Relaxed structures from a DFT study of an O vacancy near the interface of amorphous SiO2 on amorphous InGaZnO4

They can include metastable forms and reference structures, such as a clean host or a free molecule. Learned potentials proposed many of the starting structures, and made any amorphous part.

A reaction's end (Ga20H2In20O149Si35Zn20, charge +2), relaxed in r2SCAN:
246
Lattice="11 0 0 0 11 0 0 0 26.3236" pbc="T T T"
O 6.863 4.572 -0.002
Si 9.319 10.119 0.102
O 4.706 10.3 0.129
O 7.624 10.006 0.168
O 6.716 1.929 0.442
O 9.773 0.578 0.486
Zn 0.466 5.811 0.532
O 1.543 7.501 0.509
Zn 8.835 2.168 0.604
O 4.628 3.791 0.598
Ga 6.268 0.186 0.705
O 2.134 2.532 0.717
O 2.041 10.432 0.808
In 5.401 5.835 0.93
O 9.568 6.044 0.994
O 6.653 7.496 1.156
O 10.001 9.063 1.162
Zn 3.004 3.914 1.942
In 8.647 7.59 1.89
Ga 0.897 8.783 1.854
O 9.07 3.306 2.145
In 1.863 1.044 2.166
O 1.089 4.793 2.173
O 6.028 10.855 2.475
Zn 4.568 9.454 2.593
O 4.286 5.478 2.685
Ga 10.703 3.69 2.834
O 2.667 8.512 2.81
O 10.943 7.55 3.09
O 5.987 2.938 3.161
O 0.685 10.301 3.151
O 3.477 10.985 3.312
O 0.49 2.114 3.353
O 3.152 2.581 3.408
Zn 7.842 2.599 3.401
O 8.148 8.599 3.646
Zn 3.64 7.064 3.712
Ga 5.544 4.599 3.781
Zn 0.825 5.987 3.824
Zn 7.428 10.364 3.765
O 7.003 5.728 3.893
In 5.009 1.284 3.96
O 8.539 0.935 4.134
Ga 2.224 9.886 4.121
O 5.092 8.326 4.188
O 10.359 4.641 4.46
In 10.61 0.669 4.592
Zn 6.815 7.513 4.78
In 9.951 8.257 4.782
O 2.39 6.221 4.951
Ga 2.481 2.239 5.101
O 6.218 10.994 5.225
In 8.407 5.042 5.333
O 1.683 0.589 5.401
O 4.763 4.668 5.456
O 7.307 3.264 5.553
O 2.566 9.083 5.702
Zn 5.046 9.464 5.84
O 10.153 10.007 5.772
O 4.175 1.921 5.876
O 8.601 7.038 5.885
In 7.922 1.279 6.228
O 10.099 1.938 6.238
O 1.819 3.609 6.191
Zn 10.842 3.736 6.239
Ga 3.108 4.973 6.232
O 0.193 7.171 6.167
Ga 1.938 7.561 6.499
Ga 5.654 3.573 6.702
O 6.178 8.047 6.795
O 9.442 4.85 7.279
In 1.985 10.55 7.253
O 3.147 6.431 7.405
O 6.14 1.884 7.468
Ga 9.961 6.724 7.494
O 4.235 10.217 7.466
Ga 4.495 1.051 7.599
O 6.529 4.992 7.662
Zn 9.879 9.996 7.677
O 7.89 10.688 7.739
Zn 5.273 6.599 7.812
O 3.984 3.952 7.897
Ga 7.421 8.841 7.891
Zn 10.435 1.758 8.244
O 1.687 8.658 8.234
O 2.758 1.297 8.295
O 9.158 8.242 8.305
O 0.289 0.031 8.435
O 8.552 2.268 8.352
Ga 2.451 3.085 8.537
Ga 7.957 4.06 8.511
O 0.62 3.308 8.769
O 0.34 6.228 8.791
Ga 7.002 1.231 9.095
O 4.43 7.619 9.338
In 2.276 6.963 9.411
O 5.122 0.712 9.565
Ga 10.782 4.716 9.648
O 6.773 8.91 9.63
In 4.745 9.653 9.562
O 6.666 3.173 9.767
Zn 4.971 4.119 9.921
O 8.937 4.84 9.913
Zn 0.994 9.614 9.958
O 3.231 3.11 10.325
O 7.751 0.549 10.656
O 3.455 5.697 10.707
O 2.933 10.098 10.71
O 6.229 5.734 10.813
In 8.414 9.497 10.767
In 3.216 1.125 10.909
O 10.376 10.188 10.859
Ga 4.874 6.889 11.019
O 1.442 7.977 11.152
Ga 7.991 5.701 11.299
O 9.829 2.375 11.392
In 7.784 2.527 11.429
O 0.487 4.936 11.358
Zn 2.355 4.321 11.571
O 8.983 7.195 11.676
Ga 10.656 0.78 11.777
O 1.346 1.482 11.937
O 4.759 8.398 12.077
In 0.181 6.865 12.395
O 5.979 2.488 12.45
Zn 10.329 3.835 12.595
O 8.074 4.353 12.6
In 2.718 8.865 12.749
O 7.572 9.422 12.692
O 3.707 1.234 13.004
H 4.384 5.757 13.337
O 9.975 0.022 13.401
Si 5.209 1.524 13.537
O 2.462 4.155 13.507
Zn 8.534 7.926 13.483
Ga 5.775 9.201 13.473
O 5.982 0.087 13.608
Zn 7.969 0.132 13.572
O 2.139 6.843 13.555
O 10.274 5.499 13.723
O 10.399 8.354 13.718
O 1.399 10.103 13.774
In 1.928 2.014 13.932
Si 3.063 5.588 14.018
O 10.895 2.706 14.137
O 8.289 1.948 14.185
In 6.9 3.59 14.224
Si 10.862 9.847 14.161
O 6.735 7.857 14.471
O 4.13 9.217 14.496
O 5.322 2.426 14.864
Si 9.599 2.437 15.043
O 6.256 5.351 15.224
Si 9.769 5.385 15.233
H 5.278 5.332 15.356
O 8.999 3.942 15.476
O 8.596 6.493 15.507
O 3.523 5.58 15.598
Si 7.01 6.786 15.633
O 10.38 9.986 15.715
O 2.226 2.033 15.902
Si 4.107 9.696 16.069
O 0.01 5.549 16.208
O 9.888 1.506 16.307
O 5.454 10.566 16.287
O 2.799 10.53 16.482
O 7.965 10.773 16.57
Si 9.574 10.958 16.721
Si 2.518 1.023 17.099
O 4.509 3.772 17.143
O 6.537 7.174 17.09
O 4.231 8.431 17.06
Si 3.543 5.049 17.16
Si 6.553 0.177 17.29
O 6.366 1.784 17.438
O 2.04 4.801 17.677
Si 0.545 5.433 17.719
Si 5.169 7.472 17.945
O 3.822 1.421 17.997
Si 5.013 2.503 18.007
O 1.289 0.995 18.143
O 4.31 6.12 18.103
O 10.034 10.685 18.23
O 0.59 6.947 18.285
O 10.531 4.502 18.555
O 6.441 10.538 18.77
Si 0.009 0.694 19.058
O 10.102 2.009 19.329
O 5.723 8.084 19.332
O 5.376 3.037 19.492
O 2.598 8.092 19.623
Si 1.147 7.372 19.736
Si 10.325 3.518 19.828
Si 5.84 9.607 19.94
O 0.464 0.031 20.442
O 3.127 4.027 20.41
O 4.31 9.945 20.364
O 0.156 8.403 20.488
O 1.315 6.011 20.578
O 0.66 3.495 20.725
Si 4.696 3.827 20.715
O 9.075 4.049 20.724
O 5.299 5.322 20.909
Si 3.325 8.786 20.908
Si 1.781 4.566 21.105
Si 0.631 9.712 21.343
O 6.701 9.759 21.285
O 4.067 7.614 21.753
O 2.174 9.487 21.793
O 4.888 2.994 22.082
Si 5.046 6.38 22.108
Si 8.786 3.945 22.313
O 6.5 6.967 22.441
O 7.478 3.049 22.579
O 1.961 4.715 22.693
O 10.783 9.879 22.68
Si 6.713 10.363 22.809
O 6.03 0.826 22.889
O 8.914 8.05 22.867
Si 6.056 2.421 23.037
O 10.129 3.388 23.013
O 8.55 5.407 23.039
O 8.288 10.61 23.134
Si 7.876 6.885 23.242
O 4.41 5.554 23.378
Si 9.421 9.503 23.414
Si 2.946 5.053 23.912
O 6.03 9.372 23.866
O 5.728 2.865 24.563
Si 10.557 3.424 24.578
O 2.371 6.337 24.737
O 0.728 2.338 24.813
O 2.971 3.689 24.799
O 7.598 6.934 24.851
O 9.721 9.478 24.994
O 2.98 0.92 25.144
O 2.822 9.091 25.075
O 10.9 4.918 25.161
O 9.12 3.169 25.332
Si 2.233 2.368 25.423
In 8.706 5.263 25.649
In 6.197 8.452 25.645
Si 2.751 7.581 25.706
Si 3.12 10.472 25.906
Si 5.928 3.235 26.119
O 4.303 7.305 26.201

A reaction's end (Ga20H2In20O149Si35Zn20, charge +2), relaxed in r2SCAN:
246
Lattice="11 0 0 0 11 0 0 0 26.3236" pbc="T T T"
Si 9.314 10.116 0.089
O 4.711 10.306 0.106
O 7.619 10.01 0.157
O 6.713 1.929 0.432
O 9.775 0.576 0.46
Zn 0.466 5.812 0.522
O 1.54 7.506 0.502
Zn 8.834 2.163 0.582
O 4.624 3.793 0.586
Ga 6.264 0.188 0.705
O 2.13 2.538 0.705
O 2.049 10.44 0.803
In 5.397 5.838 0.921
O 9.569 6.047 0.983
O 6.654 7.495 1.141
O 9.994 9.064 1.154
Zn 3.005 3.912 1.938
In 8.644 7.585 1.89
Ga 0.889 8.78 1.855
O 9.065 3.306 2.115
In 1.868 1.049 2.158
O 1.087 4.796 2.163
O 6.021 10.853 2.474
Zn 4.563 9.454 2.601
O 4.285 5.478 2.675
Ga 10.692 3.696 2.813
O 2.655 8.511 2.81
O 10.927 7.554 3.086
O 0.679 10.299 3.149
O 5.979 2.936 3.152
O 0.479 2.116 3.333
O 3.473 10.98 3.316
O 3.154 2.561 3.389
Zn 7.836 2.611 3.377
O 8.133 8.593 3.643
Zn 3.639 7.06 3.703
Ga 5.547 4.601 3.775
Zn 0.82 5.989 3.813
Zn 7.426 10.366 3.766
O 7.003 5.737 3.885
In 5.005 1.284 3.969
O 8.525 0.948 4.113
Ga 2.218 9.887 4.122
O 5.083 8.327 4.189
O 10.316 4.67 4.416
In 10.595 0.67 4.572
Zn 6.802 7.516 4.78
In 9.937 8.264 4.778
O 2.381 6.241 4.943
Ga 2.46 2.228 5.08
O 6.221 10.992 5.233
In 8.381 5.047 5.347
O 1.655 0.58 5.407
O 4.765 4.675 5.438
O 7.294 3.266 5.548
O 2.587 9.099 5.706
Zn 5.037 9.464 5.847
O 10.048 10.033 5.754
O 4.135 1.863 5.882
O 8.601 7.041 5.904
O 1.758 3.64 6.044
In 7.917 1.29 6.215
O 10.095 1.95 6.21
Zn 10.824 3.75 6.162
Ga 3.086 4.952 6.217
O 0.192 7.219 6.168
Ga 1.951 7.564 6.474
Ga 5.631 3.597 6.728
O 6.169 8.043 6.798
O 9.471 4.845 7.276
In 2.018 10.571 7.263
O 3.134 6.439 7.395
O 6.138 1.913 7.487
Ga 9.96 6.739 7.482
O 4.238 10.22 7.49
Ga 4.514 1.053 7.621
O 3.904 3.957 7.746
O 6.559 4.99 7.654
Zn 9.879 10.025 7.668
Zn 5.265 6.554 7.803
O 7.859 10.702 7.764
Ga 7.421 8.834 7.885
Zn 10.493 1.806 8.198
O 1.705 8.678 8.238
O 8.589 2.253 8.329
O 9.167 8.268 8.306
O 0.302 0.056 8.41
O 2.8 1.312 8.413
Ga 7.969 4.038 8.502
Ga 2.544 3.128 8.629
O 0.702 3.324 8.814
O 0.33 6.257 8.787
Ga 7.058 1.18 9.083
O 4.469 7.564 9.345
In 2.274 6.975 9.399
O 5.178 0.675 9.585
Ga 10.785 4.732 9.618
O 6.793 8.863 9.635
In 4.774 9.612 9.576
O 6.775 3.121 9.8
O 8.933 4.87 9.893
Zn 0.992 9.597 9.926
O 3.36 3.145 10.41
Zn 5.206 3.827 10.642
O 7.796 0.501 10.672
O 2.952 10.066 10.703
In 3.207 1.095 10.849
O 3.313 5.813 10.841
In 8.44 9.43 10.764
O 10.386 10.164 10.835
Ga 4.835 6.844 11.039
O 6.164 5.615 11.055
O 1.41 8.002 11.151
O 0.463 4.946 11.344
Ga 7.995 5.667 11.31
O 9.896 2.367 11.353
In 7.869 2.445 11.455
Zn 2.318 4.333 11.577
Ga 10.683 0.753 11.734
O 8.946 7.186 11.686
O 1.366 1.468 11.899
O 4.775 8.397 12.057
O 5.909 2.586 12.312
In 0.188 6.871 12.39
Zn 10.352 3.834 12.576
O 8.132 4.303 12.591
In 2.72 8.864 12.716
O 7.58 9.407 12.696
O 3.704 1.27 12.958
H 4.365 5.752 13.335
O 9.992 0.03 13.374
Si 5.209 1.579 13.445
Ga 5.778 9.233 13.436
Zn 7.99 0.115 13.537
O 5.999 0.152 13.482
O 2.436 4.159 13.516
Zn 8.528 7.916 13.508
O 2.124 6.861 13.574
O 10.285 5.503 13.713
O 10.395 8.362 13.704
O 1.407 10.109 13.762
In 1.929 2 13.904
Si 3.044 5.596 14.014
O 8.292 1.947 14.126
O 10.902 2.706 14.118
Si 10.87 9.852 14.142
In 6.946 3.636 14.221
O 6.716 7.914 14.512
O 4.138 9.269 14.452
O 5.364 2.47 14.774
Si 9.598 2.431 15.005
O 6.241 5.384 15.185
Si 9.766 5.387 15.213
H 5.261 5.356 15.316
O 8.987 3.938 15.44
O 8.583 6.495 15.459
O 3.522 5.588 15.589
Si 6.999 6.805 15.63
O 10.377 9.996 15.694
O 2.244 2.008 15.872
Si 4.124 9.711 16.034
O 10.989 5.544 16.206
O 5.457 10.608 16.233
O 9.872 1.512 16.279
O 2.809 10.511 16.49
O 7.961 10.78 16.551
Si 9.57 10.963 16.702
O 4.293 8.43 16.999
Si 2.524 1.012 17.085
O 4.507 3.779 17.127
Si 3.538 5.057 17.149
O 6.566 7.13 17.116
Si 6.547 0.195 17.261
O 6.364 1.803 17.409
O 2.034 4.8 17.659
Si 0.54 5.433 17.713
Si 5.183 7.469 17.932
O 3.824 1.425 17.982
Si 5.011 2.513 17.995
O 1.288 0.996 18.121
O 4.296 6.134 18.091
O 10.031 10.692 18.209
O 0.59 6.951 18.268
O 10.528 4.505 18.55
O 6.417 10.547 18.735
Si 0.011 0.695 19.041
O 10.106 2.01 19.313
O 5.717 8.097 19.318
O 5.376 3.041 19.48
O 2.596 8.102 19.603
Si 1.149 7.375 19.72
Si 10.323 3.518 19.822
Si 5.831 9.623 19.921
O 4.302 9.957 20.348
O 0.462 0.026 20.423
O 3.125 4.017 20.398
O 0.155 8.4 20.476
O 1.325 6.01 20.553
O 0.658 3.498 20.717
Si 4.694 3.828 20.706
O 9.07 4.043 20.713
O 5.29 5.325 20.893
Si 3.322 8.793 20.892
Si 1.782 4.567 21.094
Si 0.627 9.71 21.331
O 6.698 9.78 21.259
O 4.066 7.62 21.733
O 2.17 9.488 21.78
O 4.891 2.995 22.071
Si 5.042 6.385 22.093
Si 8.783 3.945 22.303
O 6.5 6.968 22.419
O 7.478 3.045 22.569
O 1.961 4.727 22.679
O 10.78 9.878 22.667
O 8.91 8.05 22.85
Si 6.712 10.365 22.794
O 6.026 0.826 22.885
Si 6.055 2.422 23.032
O 10.13 3.392 22.999
O 8.545 5.407 23.021
O 8.288 10.61 23.115
Si 7.871 6.885 23.227
O 4.407 5.562 23.364
Si 9.417 9.501 23.401
O 6.035 9.362 23.842
Si 2.943 5.062 23.902
O 5.726 2.87 24.554
Si 10.555 3.429 24.566
O 2.369 6.345 24.727
O 0.726 2.344 24.799
O 2.968 3.696 24.784
O 7.592 6.932 24.835
O 9.711 9.469 24.982
O 2.978 0.927 25.132
O 10.898 4.923 25.149
O 2.818 9.098 25.067
O 9.116 3.174 25.315
Si 2.231 2.375 25.413
In 8.701 5.266 25.643
In 6.195 8.459 25.635
Si 2.747 7.588 25.7
Si 3.122 10.479 25.896
Si 5.925 3.237 26.112
O 4.3 7.312 26.192
O 6.859 4.574 26.314

A reaction's end (Ga20H2In20O149Si35Zn20, charge +2), relaxed in HSE06:
246
Lattice="11 0 0 0 11 0 0 0 26.3236" pbc="T T T"
O 6.861 4.576 -0.002
Si 9.31 10.107 0.083
O 4.702 10.323 0.085
O 7.617 10.003 0.168
O 9.77 0.567 0.43
O 6.708 1.929 0.432
Zn 0.447 5.825 0.54
O 1.551 7.506 0.511
Zn 8.838 2.159 0.551
O 4.632 3.797 0.577
Ga 6.253 0.184 0.679
O 2.122 2.514 0.693
O 2.057 10.438 0.787
In 5.401 5.835 0.919
O 9.549 6.048 1.006
O 6.682 7.471 1.116
O 9.996 9.065 1.15
Zn 2.997 3.904 1.906
In 8.65 7.612 1.882
Ga 0.898 8.782 1.857
In 1.847 1.033 2.142
O 9.091 3.234 2.14
O 1.065 4.777 2.175
O 6.009 10.861 2.449
Zn 4.537 9.468 2.594
O 4.297 5.477 2.667
Ga 10.7 3.663 2.843
O 2.647 8.52 2.817
O 10.938 7.546 3.086
O 0.685 10.322 3.105
O 6 2.931 3.192
O 3.451 10.989 3.3
O 0.508 2.105 3.389
Zn 7.845 2.535 3.375
O 3.148 2.577 3.358
O 8.16 8.614 3.642
Zn 3.629 7.064 3.7
Ga 5.525 4.591 3.783
Zn 0.805 5.968 3.832
Zn 7.376 10.363 3.775
In 4.973 1.289 3.92
O 6.988 5.701 3.896
Ga 2.191 9.902 4.122
O 8.533 0.898 4.184
O 5.092 8.322 4.157
O 10.323 4.605 4.461
In 10.602 0.653 4.608
Zn 6.809 7.501 4.749
In 9.95 8.222 4.78
O 2.384 6.225 4.943
Ga 2.437 2.258 5.036
O 6.144 0.02 5.199
In 8.395 5.03 5.312
O 1.694 0.594 5.367
O 4.736 4.684 5.456
O 7.275 3.272 5.619
O 2.563 9.078 5.691
O 10.492 9.907 5.745
O 4.149 1.973 5.811
O 8.586 7.026 5.844
Zn 5.027 9.456 5.82
O 1.776 3.623 6.118
Ga 3.072 4.965 6.233
O 0.187 7.092 6.156
In 7.872 1.288 6.267
O 10.064 1.897 6.268
Zn 10.806 3.695 6.256
Ga 1.918 7.558 6.478
Ga 5.616 3.581 6.69
O 6.153 8.029 6.767
In 1.881 10.53 7.209
O 9.385 4.852 7.28
O 3.128 6.434 7.401
O 4.209 10.228 7.447
Ga 4.384 1.058 7.472
O 6.035 1.871 7.493
Ga 9.974 6.687 7.502
O 8.027 10.546 7.452
Zn 9.908 9.912 7.591
O 6.439 4.98 7.715
Zn 5.221 6.634 7.787
Ga 7.439 8.813 7.817
O 3.89 3.929 7.884
O 2.679 1.282 8.176
O 1.653 8.645 8.217
Zn 10.322 1.708 8.279
O 9.149 8.174 8.281
O 8.425 2.282 8.35
Ga 2.375 3.032 8.543
Ga 7.926 4.1 8.496
O 0.235 10.996 8.454
O 0.545 3.277 8.741
O 0.348 6.182 8.797
Ga 6.74 1.457 9.203
O 4.405 7.662 9.348
In 2.263 6.974 9.401
O 6.757 9.048 9.535
In 4.691 9.698 9.503
O 4.981 0.757 9.629
Ga 10.772 4.688 9.667
O 6.578 3.267 9.834
Zn 4.852 4.185 9.836
O 8.925 4.776 9.94
Zn 0.952 9.624 9.975
O 3.136 3.069 10.311
O 7.662 0.676 10.585
O 3.513 5.671 10.654
In 8.332 9.696 10.7
O 2.902 10.103 10.723
O 6.292 5.852 10.819
O 10.324 10.228 10.894
In 3.216 1.116 10.991
Ga 4.892 6.926 11.008
O 1.436 7.953 11.15
Ga 8.019 5.709 11.324
In 7.817 2.6 11.442
O 0.495 4.918 11.363
O 9.838 2.342 11.468
Zn 2.369 4.34 11.568
O 9.064 7.138 11.704
Ga 10.677 0.764 11.881
O 1.365 1.45 12.039
O 4.742 8.394 12.109
In 0.17 6.853 12.406
O 6.053 2.463 12.505
Zn 10.377 3.816 12.64
O 8.081 4.366 12.633
O 7.561 9.47 12.628
In 2.715 8.839 12.754
O 3.751 1.271 13.05
H 4.402 5.766 13.332
Zn 8.547 7.983 13.399
O 2.499 4.158 13.505
O 2.156 6.829 13.546
Ga 5.78 9.204 13.478
O 9.986 10.984 13.478
Si 5.258 1.529 13.583
O 6.004 0.08 13.678
Zn 7.984 0.122 13.671
O 10.325 5.468 13.754
O 10.404 8.327 13.762
O 1.408 10.04 13.802
In 1.977 2.053 13.99
Si 3.09 5.591 14.022
O 8.328 1.952 14.241
O 10.931 2.688 14.186
Si 10.882 9.804 14.219
In 6.947 3.59 14.267
O 6.809 7.891 14.454
O 4.157 9.21 14.52
O 5.371 2.438 14.899
Si 9.638 2.432 15.094
O 6.283 5.39 15.188
H 5.309 5.378 15.327
Si 9.805 5.384 15.256
O 9.047 3.938 15.521
O 8.63 6.478 15.526
O 3.558 5.573 15.595
Si 7.059 6.808 15.613
O 10.413 9.956 15.773
O 2.238 2.021 15.954
Si 4.136 9.689 16.088
O 0.045 5.57 16.225
O 9.929 1.486 16.344
O 5.482 10.552 16.326
O 2.832 10.526 16.497
O 7.992 10.781 16.585
Si 9.602 10.943 16.759
Si 2.542 1.002 17.137
O 6.57 7.205 17.061
O 4.249 8.424 17.076
O 4.513 3.758 17.154
Si 3.579 5.055 17.16
Si 6.58 0.176 17.315
O 6.38 1.779 17.464
O 2.076 4.846 17.686
Si 0.574 5.454 17.733
Si 5.215 7.474 17.936
O 3.842 1.411 18.028
Si 5.025 2.499 18.023
O 4.376 6.112 18.087
O 1.321 0.94 18.183
O 0.59 6.963 18.306
O 10.043 10.674 18.271
O 10.571 4.503 18.555
O 6.488 10.538 18.791
Si 0.027 0.68 19.088
O 10.139 2.01 19.322
O 5.771 8.082 19.321
O 5.383 3.045 19.501
O 2.607 8.096 19.629
Si 10.348 3.518 19.821
Si 1.16 7.38 19.753
Si 5.874 9.598 19.942
O 3.133 4.019 20.437
O 4.342 9.931 20.351
O 0.452 0.038 20.488
O 0.18 8.408 20.516
O 1.335 6.013 20.578
O 0.667 3.504 20.735
Si 4.702 3.823 20.727
O 9.081 4.034 20.694
O 5.301 5.316 20.918
Si 3.345 8.79 20.902
Si 1.787 4.571 21.117
O 6.721 9.754 21.29
Si 0.657 9.713 21.369
O 4.074 7.614 21.747
O 2.208 9.508 21.788
O 4.904 2.98 22.082
Si 5.044 6.379 22.107
Si 8.79 3.95 22.281
O 6.492 6.97 22.445
O 7.49 3.05 22.559
O 1.952 4.735 22.702
O 10.826 9.848 22.72
O 8.915 8.051 22.834
Si 6.751 10.366 22.805
O 6.065 0.825 22.894
Si 6.079 2.419 23.031
O 10.128 3.407 22.995
O 8.553 5.416 22.971
O 8.33 10.613 23.105
Si 7.885 6.88 23.209
O 4.401 5.557 23.373
Si 9.436 9.487 23.403
Si 2.944 5.054 23.915
O 6.084 9.381 23.872
O 5.752 2.871 24.552
Si 10.547 3.456 24.558
O 0.711 2.367 24.798
O 2.968 3.682 24.786
O 2.385 6.328 24.759
O 7.621 6.917 24.819
O 9.688 9.433 24.988
O 2.95 0.916 25.105
O 2.822 9.085 25.064
O 10.877 4.944 25.153
O 9.113 3.202 25.311
Si 2.217 2.364 25.399
In 6.227 8.437 25.626
In 8.7 5.278 25.66
Si 2.759 7.585 25.711
Si 3.118 10.477 25.878
Si 5.933 3.24 26.108
O 4.313 7.316 26.203

A reaction's end (Ga20H2In20O149Si35Zn20, charge +2), relaxed in HSE06:
246
Lattice="11 0 0 0 11 0 0 0 26.3236" pbc="T T T"
O 6.854 4.578 -0.001
Si 9.303 10.103 0.064
O 4.712 10.334 0.054
O 7.61 10.003 0.156
O 9.768 0.566 0.389
O 6.706 1.931 0.433
Zn 8.845 2.157 0.519
Zn 0.449 5.835 0.517
O 1.546 7.52 0.506
O 4.626 3.798 0.575
Ga 6.25 0.186 0.687
O 2.131 2.525 0.693
O 2.078 10.45 0.803
In 5.385 5.838 0.911
O 9.551 6.069 0.982
O 6.662 7.476 1.097
O 9.988 9.074 1.144
Zn 3.002 3.899 1.93
In 8.63 7.615 1.858
Ga 0.898 8.784 1.863
O 9.084 3.28 2.073
In 1.878 1.044 2.153
O 1.075 4.79 2.15
O 6.006 10.849 2.456
Zn 4.553 9.462 2.633
O 4.299 5.476 2.671
Ga 10.695 3.678 2.796
O 2.66 8.518 2.821
O 10.943 7.563 3.087
O 0.687 10.306 3.131
O 5.974 2.923 3.184
O 0.471 2.095 3.311
Zn 7.832 2.587 3.302
O 3.466 10.984 3.34
O 3.14 2.55 3.381
O 8.132 8.596 3.616
Zn 3.636 7.057 3.71
Zn 7.423 10.377 3.749
Ga 5.539 4.591 3.787
Zn 0.814 5.978 3.803
O 6.991 5.717 3.888
In 4.993 1.28 3.979
O 8.518 0.962 4.109
Ga 2.203 9.891 4.129
O 5.084 8.322 4.204
O 10.304 4.648 4.395
In 10.585 0.672 4.561
Zn 6.81 7.506 4.761
In 9.928 8.249 4.76
O 2.374 6.238 4.947
Ga 2.447 2.216 5.073
O 6.222 0.005 5.217
In 8.388 5.037 5.32
O 1.631 0.576 5.408
O 4.75 4.661 5.446
O 7.283 3.293 5.588
O 2.545 9.1 5.713
O 10.04 10.022 5.703
O 4.105 1.832 5.871
O 8.599 7.023 5.858
Zn 5.064 9.474 5.853
O 1.745 3.642 6.005
Zn 10.813 3.74 6.148
In 7.902 1.317 6.202
O 10.079 1.942 6.201
Ga 3.071 4.942 6.223
O 0.182 7.223 6.164
Ga 1.941 7.556 6.471
Ga 5.632 3.621 6.749
O 6.181 8.057 6.811
O 9.456 4.856 7.264
In 2.005 10.566 7.262
O 3.122 6.436 7.398
O 6.11 1.921 7.478
Ga 9.955 6.734 7.47
O 4.224 10.225 7.481
Ga 4.49 1.059 7.614
Zn 9.867 10.021 7.614
O 3.87 3.935 7.737
O 6.53 4.998 7.699
O 7.854 10.718 7.735
Zn 5.26 6.58 7.807
Ga 7.422 8.857 7.893
Zn 10.48 1.797 8.193
O 8.573 2.265 8.312
O 9.159 8.265 8.26
O 1.706 8.679 8.252
O 0.282 0.038 8.387
O 2.782 1.299 8.414
Ga 7.966 4.046 8.495
Ga 2.534 3.108 8.651
O 0.694 3.324 8.814
O 0.327 6.255 8.783
Ga 7.038 1.199 9.062
In 2.265 6.984 9.399
O 4.47 7.581 9.357
O 5.164 0.675 9.568
Ga 10.786 4.737 9.619
O 6.794 8.902 9.637
In 4.758 9.626 9.551
O 6.779 3.118 9.801
O 8.934 4.856 9.894
Zn 0.969 9.586 9.935
O 3.353 3.127 10.424
O 7.779 0.523 10.64
Zn 5.215 3.81 10.662
O 2.968 10.065 10.717
O 3.309 5.821 10.82
In 8.409 9.493 10.784
O 10.367 10.174 10.849
In 3.207 1.085 10.882
Ga 4.831 6.843 11.04
O 6.159 5.615 11.07
O 1.401 7.993 11.165
O 0.456 4.941 11.347
Ga 7.992 5.652 11.313
O 9.896 2.333 11.396
In 7.878 2.441 11.441
Zn 2.321 4.352 11.578
O 8.944 7.158 11.701
Ga 10.693 0.733 11.79
O 1.378 1.434 11.947
O 4.764 8.366 12.094
O 5.934 2.566 12.312
In 0.176 6.863 12.398
Zn 10.355 3.821 12.589
O 8.132 4.284 12.59
In 2.719 8.834 12.728
O 7.576 9.415 12.709
O 3.723 1.295 12.972
H 4.369 5.747 13.339
O 9.997 10.995 13.412
O 6.002 0.146 13.506
Si 5.232 1.579 13.451
O 2.451 4.156 13.518
Zn 8.521 7.906 13.497
Ga 5.776 9.221 13.45
Zn 7.991 0.097 13.625
O 2.127 6.843 13.576
O 10.293 5.488 13.725
O 10.386 8.334 13.725
O 1.406 10.047 13.78
In 1.955 2.024 13.925
Si 3.053 5.591 14.022
O 10.921 2.695 14.134
O 8.317 1.941 14.155
In 6.982 3.626 14.233
Si 10.873 9.813 14.171
O 6.737 7.905 14.524
O 4.15 9.263 14.47
O 5.401 2.477 14.768
Si 9.624 2.419 15.025
O 6.257 5.378 15.173
Si 9.783 5.377 15.225
H 5.282 5.348 15.306
O 9.014 3.925 15.459
O 8.595 6.472 15.473
O 3.535 5.576 15.591
Si 7.018 6.791 15.636
O 10.377 9.964 15.72
O 2.242 1.967 15.887
Si 4.143 9.698 16.049
O 0.005 5.548 16.212
O 9.901 1.489 16.287
O 5.47 10.601 16.253
O 2.828 10.486 16.514
O 7.97 10.791 16.557
Si 9.581 10.948 16.717
O 4.323 8.415 17.003
Si 2.531 0.983 17.102
O 4.499 3.767 17.136
O 6.587 7.107 17.121
Si 3.55 5.056 17.152
Si 6.556 0.194 17.276
O 6.359 1.798 17.43
O 2.046 4.821 17.665
Si 0.548 5.439 17.719
Si 5.21 7.456 17.935
O 3.824 1.415 17.994
Si 5.004 2.505 18.008
O 1.301 0.95 18.141
O 4.319 6.126 18.089
O 10.03 10.679 18.225
O 0.578 6.952 18.28
O 10.54 4.499 18.544
O 6.439 10.541 18.744
Si 0.015 0.677 19.053
O 10.126 2.004 19.299
O 5.743 8.091 19.315
O 5.36 3.037 19.489
O 2.587 8.103 19.599
Si 1.147 7.373 19.727
Si 10.328 3.51 19.809
Si 5.844 9.614 19.919
O 4.312 9.942 20.33
O 0.442 0.021 20.445
O 3.116 4.002 20.436
O 1.332 6.007 20.549
O 0.16 8.395 20.491
O 0.649 3.502 20.718
Si 4.687 3.817 20.721
O 9.06 4.018 20.683
O 5.278 5.315 20.896
Si 3.324 8.791 20.879
Si 1.77 4.567 21.106
Si 0.634 9.703 21.342
O 6.7 9.784 21.258
O 4.059 7.616 21.717
O 2.182 9.498 21.768
O 4.903 2.982 22.077
Si 5.026 6.381 22.085
Si 8.78 3.943 22.274
O 6.478 6.964 22.419
O 7.487 3.036 22.558
O 1.928 4.744 22.691
O 10.8 9.848 22.688
O 8.896 8.045 22.814
Si 6.733 10.366 22.788
O 6.046 0.823 22.898
Si 6.071 2.417 23.033
O 10.129 3.412 22.977
O 8.536 5.412 22.953
O 8.311 10.608 23.089
Si 7.867 6.875 23.193
O 4.378 5.565 23.35
Si 9.417 9.48 23.385
O 6.07 9.362 23.838
Si 2.923 5.068 23.903
Si 10.543 3.466 24.542
O 5.746 2.875 24.552
O 2.367 6.347 24.741
O 0.706 2.379 24.799
O 2.955 3.699 24.778
O 7.601 6.913 24.802
O 9.674 9.421 24.969
O 2.942 0.928 25.103
O 10.869 4.954 25.136
O 2.811 9.102 25.062
O 9.102 3.211 25.283
Si 2.212 2.378 25.401
In 6.207 8.447 25.611
In 8.689 5.281 25.653
Si 2.748 7.598 25.7
Si 3.12 10.491 25.877
Si 5.929 3.241 26.109
O 4.301 7.318 26.185
